With DFT-PBEsol, we obtain for a neutral missing Cu atom (v_Cu) (site 1 of 3) in Cu5Ge (No. 12) (36-atom cell, Cu-rich) a defect formation energy of 0.96 eV.